Simulation summary

[rVV10] monoclinic Sn5SiAs6 in Cm: shear modulus (Hill average) = 19.66 GPa, Young's modulus (Hill average) = 49.22 GPa, Poisson's ratio (Hill average) = 0.252
[DFT-LDA] orthorhombic InSbSe3 in Cmc2_1, -3% uniaxial strain along [100]: volume = 25 Å³/atom
[GGA-PBEsol] rhombohedral YNi2Zn in R-3m: elastic constant C13 = 56.05 GPa, elastic constant C33 = 131.9 GPa, elastic constant C44 = 31.31 GPa, Drude plasma energy (mean over directions) = 4.745 eV, Drude plasma energy (in the basal plane) = 5.360 eV, Drude plasma energy (along c) = 3.176 eV
[EAM (force field)] hexagonal CoPt5 in P-62m: elastic constant C44 = 49.17 GPa, Poisson's ratio (Hill average) = 0.384, longitudinal speed of sound in a polycrystal = 4.197 km/s, transverse speed of sound in a polycrystal = 1.820 km/s, elastic Debye temperature = 251.4 K
[CHGNet 0.3.0 (machine-learned potential)] tetragonal ordered ZnS0.75Se0.25 in P-4m2 (remark: without LO-TO splitting): highest zone-center phonon frequency = 274 cm-1
[r²SCAN] hexagonal SrSn5 in P6/mmm: formation energy = -0.2 eV/atom
[r²SCAN] NaSc2NbO6 in R3: formation energy = -3.3 eV/atom
[MACE-MPA-0 (machine-learned potential)] hexagonal In3V2NiSe6 in P-62m (remark: doubtful: the cell and its end members may not have kept one structure): energy of mixing from InVSe2 and InNiSe2 in the P-6m2 structure = 20.14 meV/atom
[rVV10] TiPtS3Se in P3m1 (remark: without LO-TO splitting): highest zone-center phonon frequency = 327 cm-1
[r²SCAN] rhombohedral IrNiSi4 in R-3m: density of states within about 0.2 eV of the Fermi level = 0.181 states/eV per atom, Drude plasma energy (mean over directions) = 5.090 eV, Drude plasma energy (in the basal plane) = 5.270 eV, Drude plasma energy (along c) = 4.710 eV, resistivity times mean free path, ρλ (mean over directions) = 17.34 10⁻¹⁶ Ω m², resistivity times mean free path, ρλ (in the basal plane) = 16.44 10⁻¹⁶ Ω m²
[r²SCAN] tetragonal Ag2HgGeS4 in I-42m: calculated band gap = 0.5 eV
[BEEF-vdW] pyrite-type PbO2: formation energy = -0.8 eV/atom; vs measured: PbO2 (rutile, P42/mnm): formation enthalpy = -277 kJ/mol (298 K)
[HSE] trigonal Al2B4As3Sb3 in P3m1: calculated smallest direct gap = 1.072 eV, hole mass (harmonic mean over directions) = 0.265 m_e
[r2SCAN0] CaCoOS in Cmc21: net magnetic moment = 0.0 μB/atom
[r²SCAN] BeZn2STeSe in C2: hole mass (harmonic mean over directions) = 0.342 m_e, highest zone-centre vibration of the computed cell = 501.8 cm⁻¹, energy of mixing from BeZn2SSe2 and BeZn2STe2 in the Imm2 structure = 9.555 meV/atom
[rMS-RPBEl] rhombohedral ZnIn2GeO6 in R3: mean electron effective mass = 0.18 m_e
[HSE] hexagonal NbSe in P6_3/mmc: formation energy = -0.7 eV/atom
[r²SCAN] trigonal Zn2Al in P-3m1: resistivity from phonons at 300 K (in the basal plane) = 4.817 μΩ cm, resistivity from phonons at 300 K (along c) = 7.884 μΩ cm, electron-phonon coupling constant λ = 0.420, electrons' mean free path at 300 K = 15.45 nm
[HSE] cubic MnCu4In in F-43m, +3% uniaxial strain along [110]: calculated band gap = 0.0 eV
[r²SCAN] ZrFe5O3 in P31m, on the lattice of ZrTi5O3 (remark: without LO-TO splitting): highest zone-center phonon frequency = 535 cm-1
[HSE06+BSE] cubic Ba2TiPbO6 in Fm-3m: refractive index at 589 nm with excitons = 2.459
[GGA-PBEsol] orthorhombic PtPdAg4 in Pmmm: lowest optical phonon at the zone centre (negative if imaginary) = 51.58 cm⁻¹
[GW (G₀W₀@r2SCAN)] orthorhombic AlIn2N3 in Imm2: calculated band gap = 1.5 eV
[GGA-PBEsol] orthorhombic Ta4NbBi in Amm2: density of states within about 0.4 eV of the Fermi level = 0.734 states/eV per atom, highest zone-centre vibration of the computed cell = 211.4 cm⁻¹, energy of mixing from Nb5Bi and Ta5Bi in the Cmmm structure = 5.908 meV/atom